Computed values

[PBEsol] Y2Pd4CuGa3 (P-4m2), neutral Cu-on-Ga antisite (5-fold site), 40-atom cell, from the pure elements: defect formation enthalpy ΔH_f = 1.28 eV
[PET-MAD-S 1.6+D3(BJ) (machine-learned potential)] F4LiSc (#88): mean atomic volume = 10.2 Å³ per atom
[SCAN+rVV10] Ni2PPd (#63), (001) facet, 6.5 Å slab: electronic density of states near the Fermi level (within about 0.2 eV) = 0.512 states/eV per atom
[r2SCAN] As3B4In4P2Sb3 (#42): electronic density of states near the Fermi level (within about 0.4 eV) = 0.068 states/eV per atom, formation energy referenced to the P-4m2 phases of In2B2PSb3 and In2B2PAs3 = -4.474 meV atom⁻¹